First-principles data

Q: What does DFT-LDA give for a neutral Ga-site vacancy (site 4 of 5) in SrAg$_3$Ga$_9$ (P$\bar{1}$, No. 2) (26 atoms per supercell, pure elements as reference) (remark: doubtful: it includes the strain energy of another functional's geometry)?
A: The formation energy is 0.24 eV.

Q: What does DFT (PBEsol) give for a neutral La-site vacancy (8-fold site) in La$_8$SiBi$_5$ (I$\bar{4}$, No. 82) (28 atoms per supercell, pure elements as reference)?
A: The formation energy is 2.08 eV.

Q: What does DFT (PBEsol) give for a neutral Rh-on-Y antisite in YRh2Sn (P4/mmm) (32-atom cell, from the pure elements)?
A: The formation energy is 2.66 eV.

Q: What does N12 give for a neutral Zr-site vacancy in Zr$_4$Ru (I4/m, No. 87) (in the ruthenium-rich limit, using a cell of 25 atoms) (remark: doubtful: it includes the strain energy of another functional's geometry)?
A: The formation energy is 2.63 eV.